{"formula": "the reaction SiH3CH3* → SiH2CH3* + H* on Si-terminated Mo3Si(110) precovered with 3.7 PF3 per nm²", "case": "1.35 nm² cell", "xc": "harmonic transition-state theory on optB88-vdW//rev-vdW-DF2", "remark": "the same calculation in rev-vdW-DF2 missed its lab check on clean surfaces' barriers; the saddle has no imaginary mode on a rigid slab; the layer rearranges into a higher form than its reference, and a lower one may exist", "log10 of the reactive sticking coefficient at 300 °C, neglecting site blocking by the layer": 0.0}
{"formula": "the reaction Ir(hfac)(CO)2* → Ir(CO)2* + hfac* on Ir(211) precovered with 7.7 CO per nm²", "case": "1.82 nm² cell, hfac: hexafluoroacetylacetonate", "xc": "harmonic transition-state theory on optB88-vdW//rev-vdW-DF2", "remark": "the same calculation in rev-vdW-DF2 missed its lab check on clean surfaces' barriers; only an estimate, as no saddle converged; may be too fast, as any rise to the separated fragments isn't counted", "log10 of the reactive sticking coefficient at 300 °C, neglecting site blocking by the layer": 0.0}
{"formula": "the reaction SiH2I2* → SiH2I* + I* on Ru/Si-terminated CsCl-type RuSi(110) precovered with 12.3 F per nm²", "case": "0.97 nm² cell", "xc": "harmonic transition-state theory on optB88-vdW//rev-vdW-DF2", "remark": "the same calculation in rev-vdW-DF2 missed its lab check on clean surfaces' barriers; the layer has a lower arrangement that the search missed; the surface itself rearranges; counts from the reactant's rearranged layer; the top may be too high, as its layer is in a higher form than the reactant's; may include a further rebuilding of the surface; only an estimate, as no saddle converged; further bonds break past the saddle", "log10 of the reactive sticking coefficient at 300 °C, neglecting site blocking by the layer": -12.6}
{"formula": "the reaction Ru(hfac)2(CO)2* → Ru(CF3C(O)CC(CF3)O)(hfac)(CO)2* + H* on Ru(0001) precovered with 15.7 Zn per nm²", "case": "1.59 nm² cell, hfac: hexafluoroacetylacetonate", "xc": "harmonic transition-state theory on RPBE//rev-vdW-DF2", "remark": "the barrier may be too high, as the path starts above the reactants' lowest state; may be too fast, as any rise to the separated fragments isn't counted", "log10 of the reactive uptake coefficient per gas-surface collision at T = 300 °C": -46.8}
{"formula": "the reaction Ti(N(CH3)2)3(Cp)* → Ti(N(CH3)2)2(Cp)* + N(CH3)2* on Si-terminated C54-TiSi2(111) precovered with 13.2 H per nm²", "case": "1.82 nm² cell", "xc": "harmonic transition-state theory on RPBE//rev-vdW-DF2", "remark": "the surface itself rearranges; counts from the reactant's rearranged layer; the top may be too high, as its layer is in a higher form than the reactant's; the search may have missed a lower arrangement of the layer; may include a further rebuilding of the surface; may be too fast, as any rise to the separated fragments isn't counted", "log10 of the reactive sticking coefficient at 300 °C, neglecting site blocking by the layer": -24.3}
{"formula": "Ni(PF3)4* → Ni(PF3)3* + PF3* on C2H5-precovered (4.9 nm⁻²) Al/Ni-terminated NiAl(110)", "case": "1.64 nm² cell", "xc": "harmonic transition-state theory on RPBE//rev-vdW-DF2", "remark": "no saddle was found on the path; may be too fast, as any rise to the separated fragments isn't counted", "log10 of the reactive sticking coefficient at 300 °C, neglecting site blocking by the layer": -17.7}
{"formula": "transfer of one hydrogen atom from CH3OH* to the surface, leaving CH2OH*, on Mo(110) initially covered with 2.3 EtCp groups/nm²", "case": "1.75 nm² cell", "xc": "harmonic transition-state theory on optB88-vdW//rev-vdW-DF2", "remark": "the same calculation in rev-vdW-DF2 missed its lab check on clean surfaces' barriers; any barrier to entering the layer is left out", "log10 of the reactive sticking coefficient at 300 °C, neglecting site blocking by the layer": -5.5}
{"formula": "MoO2Br2* → MoOBr2* + O* on Mo-precovered, Si-terminated tetragonal MoSi2(112) (19.4 Mo/nm²)", "case": "1.24 nm² cell", "xc": "harmonic transition-state theory on RPBE//rev-vdW-DF2", "remark": "the barrier may be far too high, as the path may not begin at the reactant's lowest pose; may be too fast, as any rise to the separated fragments isn't counted", "log10 of the reactive uptake coefficient per gas-surface collision at T = 300 °C": 0.0}
{"formula": "the reaction Rh(acac)3* → Rh(CH3C(O)CHC(CH2)O)(acac)2* + H* on Rh(211) precovered with 1.1 acac per nm²", "case": "1.78 nm² cell, acac: acetylacetonate", "xc": "harmonic transition-state theory on r²SCAN+rVV10//rev-vdW-DF2", "remark": "the same calculation in rev-vdW-DF2 missed its lab check on clean surfaces' barriers; the barrier may be too high, as the path starts above the reactants' lowest state; any barrier to entering the layer is left out; the slab's lower magnetic state isn't used; may be too fast, as any rise to the separated fragments isn't counted", "log10 of the reactive sticking coefficient at 300 °C, neglecting site blocking by the layer": 0.0}
{"formula": "reaction Ru(acac)3* → Ru(acac)2* + acac* on Al-terminated RuAl(100) precovered with 11.2 H per nm²", "case": "1.61 nm² cell, acac: acetylacetonate", "xc": "harmonic transition-state theory on RPBE//rev-vdW-DF2", "remark": "any barrier to entering the layer is left out; may be too fast, as any rise to the separated fragments isn't counted", "log10 of the reactive sticking coefficient at 300 °C, neglecting site blocking by the layer": 0.0}
{"formula": "Al(C2H5)3* → Al(C2H5)2* + C2H5* on Cl-precovered (6.8 nm⁻²) Al/Ir-terminated IrAl(110)", "case": "1.02 nm² cell", "xc": "harmonic transition-state theory on rev-vdW-DF2", "remark": "this method missed its lab check on clean surfaces' barriers; any barrier to entering the layer is left out; the saddle is mainly another motion than the bond's breaking; may be too fast, as any rise to the separated fragments isn't counted", "log10 of the reactive sticking coefficient at 300 °C, neglecting site blocking by the layer": -0.1}
{"formula": "Si2Cl6* → 2 SiCl3* on mixed Co/Si-terminated CoSi(100) with 2.6 CH2CHCH2/nm² preadsorbed", "case": "1.17 nm² cell", "xc": "harmonic transition-state theory on r²SCAN+rVV10//rev-vdW-DF2", "remark": "the same calculation in rev-vdW-DF2 missed its lab check on clean surfaces' barriers; the slab's lower magnetic state isn't used; may be too fast, as any rise to the separated fragments isn't counted", "log10 of the reactive sticking coefficient at 300 °C, neglecting site blocking by the layer": -5.9}
{"formula": "reaction AlH3(N(CH3)3)* → AlH3* + N(CH3)3* on Al/Sc-terminated Al3Sc(111) precovered with 3.0 (Cp) per nm²", "case": "2.03 nm² cell", "xc": "harmonic transition-state theory on RPBE//rev-vdW-DF2", "remark": "may include a further rebuilding of the surface; no saddle was found on the path; may be too fast, as any rise to the separated fragments isn't counted", "log10 of the reactive sticking coefficient at 300 °C, neglecting site blocking by the layer": -7.0}
{"formula": "the reaction SiH2Cl2* → SiHCl2* + H* on Si-terminated TaSi2(10-12) precovered with 6.5 I per nm²", "case": "1.53 nm² cell", "xc": "harmonic transition-state theory on rev-vdW-DF2", "remark": "this method missed its lab check on clean surfaces' barriers; the barrier may be too high, as the path starts above the reactants' lowest state; the layer rearranges into a higher form than its reference, and a lower one may exist; the search may have missed a lower arrangement of the layer", "log10 of the reactive sticking coefficient at 300 °C, neglecting site blocking by the layer": -24.0}
{"formula": "reaction HCl* → Cl* + H* on Si-terminated IrSi(011) (axes b < a < c) precovered with 5.1 OH per nm²", "case": "1.57 nm² cell", "xc": "harmonic transition-state theory on optB88-vdW//rev-vdW-DF2", "remark": "the same calculation in rev-vdW-DF2 missed its lab check on clean surfaces' barriers; any barrier to entering the layer is left out", "log10 of the reactive sticking coefficient at 300 °C, neglecting site blocking by the layer": -0.1}